tetragonal Ca$_{2}$Rh$_{4}$GaAs$_{3}$ [P$\bar{4}$m2, tetragonal] was studied in r2SCAN, where its ε$_{2}$^inter(3 eV) equals 8.0 and its ε$_{2}$^inter(5 eV) equals 5.6.
Within r2SCAN+rVV10, BaSbO2I [Cmcm] is found to have an atomic volume of 24.2 A^3/atom.
Within r2SCAN, orthorhombic SrMgAg [Pnma, orthorhombic] (remark: metallic, and in good metals electrons carry most of the heat) is found to have a B/G of 2.34, a longitudinal wave speed c$_{L}$ of 3.53 km/s, a transverse speed of sound of 1.84 km/s, an average elastic wave velocity v$_{m}$ of 2.06 km/s, a Debye temperature of 202 K and a κ$_{ph}$,min of 0.44 W m⁻¹ K⁻¹.
orthorhombic La$_{2}$PtCuGe$_{4}$ [Amm2, orthorhombic] was studied in r2SCAN, where its elastic tensor component C$_{11}$ equals 149 GPa, its elastic tensor component C$_{12}$ equals 59.9 GPa, its elastic tensor component C$_{13}$ equals 78.7 GPa, its elastic tensor component C$_{22}$ equals 140 GPa, its elastic tensor component C$_{23}$ equals 69.8 GPa and its elastic tensor component C$_{33}$ equals 170 GPa.